Within r²SCAN+rVV10, Cu<sub>2</sub>PdTe<sub>6</sub> (10-2) (No. 14) is found to have a surface energy per unit area of 0.39 J/m2.